Simulation summary

Formula	Symmetry	Theory	Formation energy [eV/atom]
tetragonal NaFeS₂	P4₁2₁2, No. 92	DFT (r2SCAN)	-0.90